Sr4ZnAu in P4/mmm by MACE-MPA-0 (machine-learned potential) -> elastic constant C44 2.55 GPa, Poisson's ratio (Hill average) 0.350
hexagonal ScNb₃Zr₂ in P-62m by SevenNet-l3i5 (machine-learned potential) -> elastic constant C44 21.31 GPa, Poisson's ratio (Hill average) 0.424, longitudinal speed of sound in a polycrystal 4.792 km/s, transverse speed of sound in a polycrystal 1.738 km/s, elastic Debye temperature 213.2 K
Sc3Ga2Al2N7 in R-3m by PET-OMat-S (machine-learned potential) -> elastic constant C44 130.4 GPa, Poisson's ratio (Hill average) 0.226, longitudinal speed of sound in a polycrystal 8.957 km/s, transverse speed of sound in a polycrystal 5.327 km/s, elastic Debye temperature 811.2 K
tetragonal Mo₄Al₃ in I4/mmm by PET-OMat-S (machine-learned potential) -> elastic constant C44 96.39 GPa, Poisson's ratio (Hill average) 0.291, longitudinal speed of sound in a polycrystal 6.317 km/s, transverse speed of sound in a polycrystal 3.430 km/s, elastic Debye temperature 457.1 K
tetragonal Sn₅C₄Ge in I-4 by PET-MAD-S 1.6 (machine-learned potential) -> elastic constant C44 83.16 GPa, Poisson's ratio (Hill average) 0.254, Vickers hardness (empirical estimate) 9.428 GPa, longitudinal speed of sound in a polycrystal 5.372 km/s, transverse speed of sound in a polycrystal 3.087 km/s, elastic Debye temperature 388.8 K
tetragonal NaGaGeO₄ in I-4 by PET-OMAD-S (machine-learned potential) -> elastic constant C44 29.04 GPa, Poisson's ratio (Hill average) 0.304, longitudinal speed of sound in a polycrystal 4.412 km/s, transverse speed of sound in a polycrystal 2.339 km/s, elastic Debye temperature 320.3 K
rhombohedral Zr₂In₂N in R-3m by MACE-MPA-0 (machine-learned potential) -> elastic constant C44 31.21 GPa, Poisson's ratio (Hill average) 0.317, longitudinal speed of sound in a polycrystal 4.808 km/s, transverse speed of sound in a polycrystal 2.487 km/s, elastic Debye temperature 308.7 K
TiTaWCu in F-43m by HSE06 hybrid DFT -> elastic constant C44 73.71 GPa, Poisson's ratio (Hill average) 0.357, longitudinal speed of sound in a polycrystal 4.694 km/s, transverse speed of sound in a polycrystal 2.215 km/s, elastic Debye temperature 296.8 K
tetragonal Au₂NiGa in P4/mmm by PET-OMat-S (machine-learned potential) -> elastic constant C44 45.64 GPa, Poisson's ratio (Hill average) 0.399, longitudinal speed of sound in a polycrystal 3.546 km/s, transverse speed of sound in a polycrystal 1.454 km/s, elastic Debye temperature 196.8 K
tetragonal W₂Ni in I4/mcm by EAM (force field) -> elastic constant C44 159.2 GPa, Poisson's ratio (Hill average) 0.278, longitudinal speed of sound in a polycrystal 5.484 km/s, transverse speed of sound in a polycrystal 3.039 km/s, elastic Debye temperature 415.4 K
rhombohedral C₃GeSi₆ in R3m by GFN1-xTB (tight binding) -> elastic constant C44 53.75 GPa, Poisson's ratio (Hill average) 0.283, Vickers hardness (empirical estimate) 9.044 GPa, longitudinal speed of sound in a polycrystal 8.168 km/s, transverse speed of sound in a polycrystal 4.494 km/s, elastic Debye temperature 597.9 K
cubic MgRuNiAl in F-43m by DFT (PBEsol) -> elastic constant C44 104.1 GPa, Drude plasma energy (mean over directions) 5.356 eV, resistivity times mean free path, ρλ (mean over directions) 10.65 10⁻¹⁶ Ω m², Poisson's ratio (Hill average) 0.264, longitudinal speed of sound in a polycrystal 6.390 km/s, transverse speed of sound in a polycrystal 3.621 km/s
ScHfPtZn in P4mm by DFT (PBEsol) -> elastic constant C44 66.01 GPa, Drude plasma energy (mean over directions) 3.796 eV, Drude plasma energy (in the basal plane) 4.095 eV, Drude plasma energy (along c) 3.115 eV, resistivity times mean free path, ρλ (mean over directions) 16.39 10⁻¹⁶ Ω m², resistivity times mean free path, ρλ (in the basal plane) 14.57 10⁻¹⁶ Ω m²
trigonal MoTa₃Nb₂C₃ in P3m1 by DFT (PBEsol) -> elastic constant C44 103.9 GPa, Poisson's ratio (Hill average) 0.285, longitudinal speed of sound in a polycrystal 6.066 km/s, transverse speed of sound in a polycrystal 3.327 km/s, elastic Debye temperature 464.3 K
tetragonal ScPd₅Al₄ in P4/mmm by PET-OMat-S (machine-learned potential) -> elastic constant C44 66.60 GPa, Poisson's ratio (Hill average) 0.349, longitudinal speed of sound in a polycrystal 5.153 km/s, transverse speed of sound in a polycrystal 2.481 km/s, elastic Debye temperature 334.9 K
tetragonal Cd₄BeS₅ in I-4m2 by SevenNet-l3i5 (machine-learned potential) -> elastic constant C44 22.73 GPa, Poisson's ratio (Hill average) 0.360, longitudinal speed of sound in a polycrystal 4.380 km/s, transverse speed of sound in a polycrystal 2.046 km/s, elastic Debye temperature 239.4 K
BaMgCu2V2O8 in P-3 by PET-OMAD-S (machine-learned potential) -> elastic constant C44 43.48 GPa, Poisson's ratio (Hill average) 0.333, longitudinal speed of sound in a polycrystal 5.674 km/s, transverse speed of sound in a polycrystal 2.837 km/s, elastic Debye temperature 411.7 K
tetragonal aluminum monoxycarbide (Al₂CO) in I-42d by PET-OMAD-S (machine-learned potential) -> elastic constant C44 111.1 GPa, Poisson's ratio (Hill average) 0.296
tetragonal MgZnSe₂ in I-42d by PET-OMat-S (machine-learned potential) -> elastic constant C44 29.17 GPa, Poisson's ratio (Hill average) 0.315, longitudinal speed of sound in a polycrystal 4.383 km/s, transverse speed of sound in a polycrystal 2.280 km/s, elastic Debye temperature 258.8 K
cubic SrLaAuGa in F-43m by DFT (PBEsol) -> elastic constant C44 29.31 GPa, Poisson's ratio (Hill average) 0.317, longitudinal speed of sound in a polycrystal 3.292 km/s, transverse speed of sound in a polycrystal 1.705 km/s, elastic Debye temperature 191.0 K
rhombohedral In₃Al₂As₃P₂ in R3m by PET-OMat-S+D3(BJ) (machine-learned potential) -> elastic constant C44 26.89 GPa, Poisson's ratio (Hill average) 0.293, Vickers hardness (empirical estimate) 4.670 GPa, longitudinal speed of sound in a polycrystal 4.816 km/s, transverse speed of sound in a polycrystal 2.605 km/s, elastic Debye temperature 296.2 K
tetragonal CuRh₂Zn in I-4m2 by SevenNet-0 (machine-learned potential) -> elastic constant C44 76.74 GPa, Poisson's ratio (Hill average) 0.400, longitudinal speed of sound in a polycrystal 5.066 km/s, transverse speed of sound in a polycrystal 2.066 km/s, elastic Debye temperature 291.8 K
rhombohedral KNa₂Au₃Sb₂ in R-3m by SG4 -> elastic constant C44 19.66 GPa, highest zone-centre vibration of the computed cell 199.2 cm⁻¹, Poisson's ratio (Hill average) 0.268, longitudinal speed of sound in a polycrystal 2.639 km/s, transverse speed of sound in a polycrystal 1.485 km/s, elastic Debye temperature 167.2 K
tetragonal Hf₂PdCu in P4/mmm by PET-OMAD-S (machine-learned potential) -> elastic constant C44 53.30 GPa, Poisson's ratio (Hill average) 0.404, longitudinal speed of sound in a polycrystal 3.713 km/s, transverse speed of sound in a polycrystal 1.489 km/s, elastic Debye temperature 195.3 K